Simulation summary

According to HSE06@PBE, Sb4SSeTe4 in Pm has a calculated smallest direct gap of 0.578 eV.

According to HSE06@PBE, the (010) facet of orthorhombic Ge$_{3}$Si in #44 (13.1 Å slab, dangling bonds saturated with H) has a calculated band gap of 1.0 eV.